DFT results

| Formula | Space group | System | Theory | Ionization potential [eV] |
|---|---|---|---|---|
| orthorhombic MgGeN2(100) slab | - | film thickness 11.0 Å | HSE03 | 5.47 |
| CrSBr | Pmmn | isolated sheet, 2 monolayers | r²SCAN+rVV10 | 6.41 |